At the r2SCAN meta-GGA level, a neutral oxygen monovacancy (V_O) in Lu2Sn2O7 (No. 227) (O-rich regime) shows a formation energy of 3.85 eV.
At the DD-RSH-CAM, as a correction to r2SCAN+rVV10 level, the (0001) Sc2O2S surface (No. 194) (remark: about 0.5 eV more on a face of like energy) shows a DD-RSH-CAM ionization potential of 6.11 eV and an EA (DD-RSH-CAM) of 2.30 eV.
According to HSE06 hybrid DFT, K4CdCl6 (No. 167) has a theoretical minimum direct energy gap of 5.66 eV.
According to r2SCAN meta-GGA, anti-Ruddlesden-Popper Ca4Sb2O has a theoretical E_gap of 1.27 eV.
According to GW (G0W0 from HSE06), Ag2BeSnTe4 (No. 121) (start: HSE06) has a theoretical E_gap of 0.62 eV.
At the r2SCAN meta-GGA level, NaLu(SO4)2 (No. 82) shows a total magnetic moment per atom of 0.00 μ_B/atom.
At the r2SCAN meta-GGA level, a neutral copper monovacancy (V_Cu) in Cu2GeTe2S (No. 9) (Cu-rich regime) shows a formation energy of 0.26 eV.
At the r2SCAN+rVV10 level, AgBi15Ge16Te48 (C2) shows a formation energy of -0.17 eV per atom.
According to r2SCAN+rVV10, In2SiTe (No. 122) has a volume of 31.5 A^3/atom.
According to r2SCAN meta-GGA, the (001) Ag2MgSiTe4 surface (No. 121) (remark: may be polar) has a surface energy γ of 0.74 J m⁻².
At the DD-r2SCANH with spin-orbit coupling level, NaTa3O8 (No. 15) shows a theoretical E_gap of 5.78 eV.
According to r2SCAN+rVV10, luzonite-type In0.25Ga0.75P has a volume of 21.4 A^3/atom.
At the DFT (PBEsol) level, a dilute Ir solute in Ti4AlC3 (No. 194) shows a solution energy of Ir on the Al site of 0.10 eV, an enthalpy of solution of Ir substituting for Al at the solubility limit of 1.77 eV and a volume change per Ir atom substituting for Al of -4.1 Å³.
At the r2SCAN+rVV10 level, the (101) RuB4 surface (No. 58) shows a surface energy γ of 1.26 J m⁻².
At the HSE06 hybrid DFT level, K2CrO3 (C2/c) shows a theoretical minimum direct energy gap of 3.53 eV.
At the r2SCAN meta-GGA level, the (100) ErNiSn surface (No. 62) (NSP calculation) shows a surface energy γ of 1.42 J m⁻².
At the r2SCAN meta-GGA level, GaSnO3 (No. 162) shows a bulk modulus of 109 GPa.
According to r2SCAN meta-GGA, the (103) surface of Mg3Au2Hg (P4/mmm) has a work function Φ of 4.03 eV.
According to r2SCAN+rVV10, Li2Ca3Zn2P4 (No. 164) has a bulk modulus of 64 GPa.
According to r2SCANh, Bi15GaO24 (P1) has a theoretical E_gap of 3.29 eV.
At the r2SCAN+rVV10 level, Mo7ReS16 (Amm2) shows a total magnetic moment per atom of 0.00 μ_B/atom.
At the r2SCAN+rVV10 level, Tl16Hg7MoTe16 (Cm) shows an elastic shear modulus of 6 GPa and an E-modulus of 16 GPa.
According to r2SCAN meta-GGA, Chevrel-phase Mo3S4 has an elongation of the Wulff polyhedron of 1.01, a flatness of the equilibrium crystal habit of 1, a fraction of the Wulff shape covered by the predominant {hkl} family of 73 %, a Wulff-averaged surface energy of 0.47 J m⁻², a nanoparticle formation energy (size 5 nm) of -0.710 eV per atom and a Wulff shape sphericity Ψ of 0.88.
According to r2SCAN meta-GGA, SrTeO4 (Pbcn) has a clamped-ion permittivity ε∞ computed with the r2SCAN functional of 3.13.